Computed values

With r2SCAN ΔSCF on r2SCAN+rVV10 geometries, we obtain for a surface N atom (bonded to 2 H and Si, and to Hf of the adsorbate; donating an H bond to N; level with the adsorbate-free surface's top heavy atom) beside intact adsorbed HfCl4 on (0001) face of beta-Si3N4 bearing 6.0 NH2 and 6.0 NH species per square nanometre (coverage 0.67 per nm²) (remark: its lab check passed, but had no case like this) a binding energy E_b of the nitrogen 1s level with respect to the vacuum level of the surface without adsorbates (calibrated to one measured line) of 402.70 eV, a nitrogen 1s core-electron binding energy shift (ΔCEBE) from the same level in the substrate of 2.28 eV, a N 1s CLS in the initial-state approximation, relative to the substrate peak of 1.74 eV and a N 1s final-state shift vs. the substrate line of 0.54 eV.